3R-WS2 (#160) (under biaxial strain of -2.4% in the (0001) plane) was studied in vdW-DF-C09, where its electron band mass equals 0.45 m_0.

Within WC, tetragonal BaSrTi2O6 (#99) (under biaxial strain of +3% in the (001) plane) is found to have an electron band mass of 0.59 m_0.

monoclinic WMoS3Se (#8) was studied in r²SCAN+rVV10 (remark: doubtful), where its electron band mass equals 0.63 m_0.

monoclinic GeSi5N8 (#6) (under biaxial strain of +1.5% in the (001) plane) was studied in revPBE, where its electron band mass equals 0.52 m_0.